DFT results

crystal; symmetry; system; functional; remark; result
beta-Ga2O3; C2/m; S on O's site next to Zn on Ga's site, charge 0, spin 1/2, on the Ga site with 4 O at a mean 1.84 Å and the O site with 3 Ga at a mean 1.91 Å, about Cs symmetry, nucleus: O with 4 Ga at 1.88 to 2.10 Å, 2.96 Å from the atom with the most spin, mean of 2 alike; DD-PBE0 on HSE06 geometries; this charge is never the stable one; "¹⁷O A_iso -3.60 MHz; anisotropic part b of the ¹⁷O hyperfine interaction (A∥ = a_iso + 2b) -3.43 MHz; eQV_zz/h at the ¹⁷O nucleus -2.65 MHz; net spin within the atom's Voronoi cell 0.019 electrons"
zinc-blende GaSb; -; defect pair of Be replacing Ga and a Ga-on-Sb antisite, charge -1, C3v symmetry, local vibrational mode: the 2nd highest of 2 found about its light atoms; DFT-r2SCAN; -; "harmonic frequency 254 cm-1; harmonic vibrational frequency (64-site supercell, single k-point) 250 cm-1"